We ran RPBE//rev-vdW-DF2 on the reaction Hf(CH3O)(MeCp)2(CH3)* → Hf(CH3O)(MeCp)(CH3)* + (MeCp)* on Hf/N-terminated HfN(100) (remark: only an estimate, as no saddle converged) and found that its E_a,app (from the gas-phase reactant) is 0.54 eV.

When an O atom (in C4H10GaO3; bonded to 2 O; accepting an H bond from O) of the adsorbed product of the step O-GaEt2* + O3 → O-GaEt(CH2CH2-OOOH)* (earlier: GaEt3 binds at O-H and loses Et as C2H6) on OH-terminated β-Ga₂O₃(010) with 5.8 terminal and 5.8 bridging hydroxyls per nm² (surface coverage 0.73 nm⁻²) is calculated with r2SCAN ΔSCF on r2SCAN+rVV10 geometries (remark: not checked against measurements; the product may have lower forms; less sure, as electrons probably drifted into a level that the hole pulls down), the O 1s XPS binding-energy shift relative to O bonded to 2 O in O₃ gas is -7.29 eV and the final-state (screening) contribution to the O 1s core-level binding-energy shift relative to O bonded to 2 O in gaseous O₃ is -2.65 eV.

When grain boundary diffusion of Ta in bcc Mo along the Σ5(310)[001] symmetric tilt boundary is calculated with DFT-r2SCAN (remark: this method missed its lab check), the activation energy for diffusion along [13̄0] (including any defect formation energy) is 3.62 eV.

We ran LAK on r2SCAN geometries on an O atom (bonded to 4 In; 3.91 Å from the defect) at an O vacancy with one H 4.6 Å away (charge -1; as H on metal; the missing O was bonded to 3 In and 1 Zn; the metals nearest to the vacant site are In at 1.7 Å, In at 2.3 Å, In at 2.5 Å, In at 2.5 Å and Zn at 3.5 Å) in amorphous In-Zn oxide (In:Zn = 1:1) (remark: such values missed their lab check; a learned potential made the glass; it may ionize in a larger cell; metals trap two of the electrons, and in HSE06 such forms are almost never as stable as charge +1) and found that its oxygen-17 quadrupolar coupling C_Q is -2.21 MHz.

When Te_P substitutional defect at a 30° Shockley partial with P core in cubic InP [F4̄3m] (Burgers vector 1/6⟨112⟩, line along ⟨110⟩, glide plane (111), core structure: glide set, with its core atoms paired along the line, one defect per 16.7 Å of line) is calculated with HSE06 on r2SCAN geometries (remark: not checked against measurements), the most stable charge state at the dislocation core with the Fermi level at mid-gap is 1 e and the most stable charge state in the bulk with the Fermi level at mid-gap is 1 e.

We ran DD-r2SCAN + one-dimensional multiphonon theory with HSE06 coupling on an O dopant on a Sb site (OSb) in GaSb-I (total magnetic moment 1 μB for q = 0 and 0 μB for q = -1, metastable configuration at q = -1) (remark: one charge is never the lowest (negative U); such values missed their lab check badly, and real capture can be far faster) and found that its electron capture cross-section σ_n at room temperature via direct multiphonon emission, defect charge q = 0 before capture is 1.8e-13 cm².

We ran DFT-r2SCAN on the 11 O atoms (those within 4 Å of the defect) at an O vacancy holding one H (charge +1; as H on metal; the missing O was bonded to 3 In and 1 Zn; nearest metals In at 1.8 Å, Zn at 2.0 Å, In at 2.2 Å, Ga at 3.5 Å and Zn at 3.7 Å) in amorphous In-Ga-Zn-O (In:Ga:Zn = 2:1:2) (remark: not checked against measurements; a learned potential made the glass; includes a lasting rearrangement of the glass; without the cell's charged background, about 0.2 eV higher per unit of positive charge) and found that its mean initial-state O 1s core-level shift (CLS) in binding energy vs. the same atoms without the defect is 0.10 eV.

When the reaction Ru(CO)₄* → Ru(CO)₃* + CO* on Ru/Si-terminated CsCl-type RuSi(110) precovered with 14.4 Si per nm² (cell cross-section 0.97 nm^2) is calculated with harmonic transition-state theory on RPBE//rev-vdW-DF2 (remark: may be too fast, as any rise to the separated fragments isn't counted), the log₁₀ of the surface reaction probability per collision from the gas phase at 300 °C is -4.8.

When MoBr₄_ads + H_ads → MoBr₃_ads + HBr_ads on the Si termination of hexagonal MoSi₂(101̄1) is calculated with rev-vdW-DF2 (remark: this method puts whole depositions too far uphill; the surface itself rearranges), the reaction energy at infinite separation of the adsorbed species is 1.06 eV.

When HNMe2 adsorbed on GaN(10-10), with one NH2 on each top Ga and one H on each top N (molecularly adsorbed at 1.01 per nm²) is calculated with r2SCAN+rVV10, the q_ads (Bader, net) is -0.02 e and the vacuum level shift ΔE_vac due to adsorption is -0.07 eV.

We ran harmonic transition-state theory on optB88-vdW//rev-vdW-DF2 on the reaction Ru(tmm)(CO)3* → Ru(CO)3* + tmm* on Al/Ru-terminated RuAl(110) (tmm: trimethylenemethane) (remark: the same calculation in rev-vdW-DF2 missed its lab check on barriers; DFT didn't follow the whole path) and found that its log₁₀(k_−1/s⁻¹), reverse step, per site with θ = 1 for each reacting adsorbate, T = 300 °C is 2.4 and its log₁₀ of the surface reaction probability per collision from the gas phase at 300 °C is 0.0.

We ran r2SCAN+rVV10 on the reaction Al-O + HCl → Al-Cl + H-O of one molecule with one Al-O bond in Al₂SiO₅ with an amorphous structure (at one representative 1.75 Å Al–O bond, attacked Al coordinated by 4 O, leaving O by 1 Si and 2 Al at 116° and 150° to that bond) (remark: a learned potential made the glass; the attacked bond doesn't fully break) and found that its calculated E_g(Γ) of the product cell is 4.06 eV.

We ran DD-PBE0 on HSE06 geometries on a N dopant on an O site adjacent to a N dopant on an O site (NO–NO) in C-type Y₂O₃ (charge +1, spin 1/2, about C2 symmetry, nucleus: Y with 4 O at 2.25 Å and 2 N at 2.27 Å, 2.27 Å from the atom with the most spin) and found that its N↑ − N↓ in the atom's Voronoi cell is -0.004 electrons.

When the band of the O-H stretch of hydrogen-bonded OH bonded to Si (the higher in wavenumber of 2 such; one mode per cell) at the reacting site after the step O-Ru(C5H5)(CO)2* + H2O → O-Ru(OH)(CO)2* + CpH (earlier: RuCpEt(CO)2 binds at O-H and loses Et as C2H6) on OH-terminated α-cristobalite SiO₂(101) with 4.9 single Si-OH groups per nm² (supercell cross-section 1.6 nm²) is calculated with DFT-PBEsol (remark: the product may have lower forms), the mean length of the bonds involved in the stretch is 0.990 angstrom.

When the band of the Ga-O stretch of O bonded to Ga and Si (one mode per cell) at the reacting site after the step O-SiH2(NEt2)* + H2O → O-SiH2(OH)* + HNEt2 (earlier: SiH2(NEt2)2 binds at O-H and loses NEt2 as HNEt2) on amorphous InGaZnO₄ with 6.9 OH/nm² (supercell cross-section 1.2 nm²) is calculated with DFT-PBEsol (remark: not checked against measurements; one small patch, and a learned potential made the glass; the product may have lower forms; rough, from few k-points), the in-plane infrared intensity I_x + I_y per cell is 86 km/mol.

When a surface C atom (bonded to 3 C, and to C of the adsorbate; 0.2 Å above the adsorbate-free surface's top heavy atom) beside reacted SiMe3(NMe2) (split into C4H12NSi (on C) and CH3 (on C)) on bare (100) face of diamond, reconstructed 2×1 with symmetric dimers (surface coverage 0.99 nm⁻²) is calculated with HSE06 ΔSCF on r2SCAN+rVV10 geometries (remark: its lab check passed, but had no case like this; other products may be lower), the C 1s BE (vs. E_vac of the adsorbate-free surface, one-point calibration to experiment) is 290.78 eV and the ΔE_B(C 1s) relative to the substrate line is -0.22 eV.

We ran transition-state theory on HSE06-D3(BJ)//r2SCAN+rVV10 on the etch step (*Si)(*SiH)2Si(NH2) + HCl(g) → (*Si)(*SiH)SiCl(NH2) + *SiH2 (HCl breaking the Si-Si chain bond) on H/Si(110) at a coverage of one H on every top-layer Si atom (supercell cross-section 1.25 nm²) (remark: r2SCAN+rVV10 missed its lab check on barriers) and found that its log10 of the reaction rate per free site in s⁻¹ from the gas phase at 1 Torr and 25 °C is -20.2, its log10 of the reaction rate per free site in s⁻¹ from the gas phase at 1 Torr and 250 °C is -10.4, its log10 of the reaction rate per free site in s⁻¹ from the gas phase at 1 Torr and 600 °C is -5.0, its log10 k (k in s⁻¹, reaction from the adsorbed state, 25 °C) is -16.7, its log10 k (k in s⁻¹, reaction from the adsorbed state, 250 °C) is -4.0 and its log10 k (k in s⁻¹, reaction from the adsorbed state, 600 °C) is 2.8.

We ran LAK on r2SCAN geometries on an O atom (bonded to 1 In and 3 Zn; 2.57 Å from the defect) at two interstitial H from a split H2 (charge 0; as one H on metal and a hydroxyl; the metals nearest to either H are Zn at 1.7 Å, Zn at 1.8 Å, Zn at 2.2 Å, In at 2.6 Å and In at 2.8 Å) in amorphous In-Ga-Zn-O (In:Ga:Zn = 2:1:3) (remark: such values missed their lab check; a learned potential made the glass) and found that its oxygen-17 quadrupolar coupling C_Q is -2.00 MHz.

We ran r2SCAN-D4/SMD//B3LYP-D4 on the aqueous, acetic acid-promoted hydrolysis of the Si–N linkage of the silicon nitride cluster Si(NHSiH₃)₂(OH)–NHSiH₃ (1 M etchant, 3 more waters treated explicitly, associative channel) (remark: this method missed its lab check) and found that its ΔG of the reactant complex vs. separated reactants (25 °C) is 14.8 kJ/mol, its ΔG at 25 °C from the separated reactants to the first transition state (Si–O bond formation with hydrogen transfer) is 56.2 kJ/mol, its ΔG(INT) vs. separated reactants (adduct, 25 °C) is 22.2 kJ/mol and its free energy of the product complex with respect to the isolated reactants at 25 °C is -20.9 kJ/mol.

When interstitial O atom in the vicinity of the a-HfO₂/a-InGaZn₄O₇ interface (inside the amorphous HfO₂ film, 2.4 Å off interface 1, +2 state bonded to 3 hafnium and 1 oxygen, -2 state bonded to 4 hafnium) is calculated with DFT-r2SCAN (remark: one site in one model; the defect moves or rebonds away from this site; its depth differs with its charge; the same calculation in HSE06 missed its lab check), the effective electron correlation energy, U_eff, of the defect in charge state +1 is -1.20 eV.

When the recoil ejection of S from the surface of surface obtained by adding 16.7 S atoms per nm² to bare Cu(110) (one trajectory with 5.734 eV imparted along the outward normal to the topmost atom, S, held to the surface by 4 S-Cu bonds, 0.72 nm² surface cell at 0 K) is calculated with r2SCAN molecular dynamics, the local moment μ_S (within atomic spheres, t = 9.11 fs) is 0.00 μ_B, the local moment μ_S (within atomic spheres, t = 19.53 fs) is 0.00 μ_B, the local moment μ_S (within atomic spheres, t = 32.38 fs) is 0.60 μ_B, the local moment μ_S (within atomic spheres, t = 45.71 fs) is 0.74 μ_B, the local moment μ_S (within atomic spheres, t = 66.15 fs) is 0.88 μ_B and the local moment μ_S (within atomic spheres, t = 91.38 fs) is 0.96 μ_B.

We ran r2SCAN+rVV10 on monoclinic (P21/c) Hf0.5Zr0.5O2 with Ba on 3.12% of the cation sites and compensating vacancies on 1.56% of the O sites (clamped to the polar phase's (111) plane at +1% biaxial strain, in its own lowest orientation, one quasi-random Zr16Hf15BaO63 cell) and found that its average bond length l_av of Ba is 2.580 angstrom.

When the etch step (*Ge)(*Si)GeCl2 + Cl(g) → (*Si)GeCl3 + *Ge• (Cl• breaking the Ge-Ge back bond; once the site has reacted with 1 Cl2) on 2×1-reconstructed Si₀.₅Ge₀.₅(100) surface, one Cl per dimer atom (at a site where one Ge atom starts bonded to Cl at 2.18, Cl at 2.27, Si at 2.44, Ge at 2.53 Å, 1.22 nm² cell) is calculated with HSE06-D3(BJ)//r2SCAN+rVV10 (remark: this method missed its lab check on barriers; includes the strain of a crowded layer; one random arrangement of the alloy; semilocal DFT tends to lower or remove radicals' barriers; the saddle may be that of another motion; without the halogen atom's spin-orbit coupling), the E_TS − E_separated reactants is -0.16 eV.

We ran DFT-r2SCAN on the recoil ejection of N from the surface of β-Si₃N₄(0001) with 6.0 Si–H bonds and 6.0 NH groups per nm² (primary knock-on atom N, 1.01 Å deeper than the outermost atom, 3 N–Si bonds to the slab, directed along the normal toward vacuum, 1.50 nm² cell, 0 K) and found that its mean N-Si bond length between it and the substrate before the kick is 1.73 angstrom, its Bader effective charge of the struck nitrogen atom before momentum transfer is -2.32 e and its mean Bader charge on the bonded Si neighbors before the kick is 2.97 e.